Calculated properties

Mg2Au3Bi (101) surface in P4/mmm, thickness t = 9.5 Å
functional: optB88-vdW
remark: doubtful: it includes the strain energy of another functional's geometry
surface energy: 1.04 J/m²

HfZrTiNi4As2P2 in Pm
functional: SevenNet-0 (machine-learned potential)
energy of formation: -0.90 eV per atom

ordered PtSe0.5S0.5 in P4_2
functional: PET-OMat-S (machine-learned potential)
energy of formation: -0.32 eV per atom

Sc4Mn4Pb3Si in I4mm
functional: r2SCAN
density of states within about 0.4 eV of the Fermi level: 0.521 states/eV per atom
spin polarisation near the Fermi level: -38.09 %
shear modulus (Hill average): 48.70 GPa
Young's modulus (Hill average): 120.9 GPa
largest spin moment on one atom: 4.026 μB
energy of mixing from ScMnPb and ScMnSi in the P4/nmm structure: 42.89 meV/atom

Mo3Ir in Pm-3n, Zn(Ir), 1 of 8 replaced
functional: r²SCAN+SOC
remark: doubtful: it includes the strain energy of another functional's geometry
substitution energy: 0.48 eV

Y5Si3 in P63/mcm, Al substituting for Si, 1 in 12
functional: PET-OMat-S (machine-learned potential)
substitution energy: 1.13 eV

layered LiRhO2 (11-20) surface, thickness t = 7.6 Å
functional: r2SCAN
mean distance to the nearest neighbour: 2.011 Å
distance between the film's outermost nuclei: 6.085 Å
shortest distance between two atoms: 1.963 Å

Pt2SSe3, sheet
functional: PBEsol
remark: doubtful
ionization potential: 5.94 eV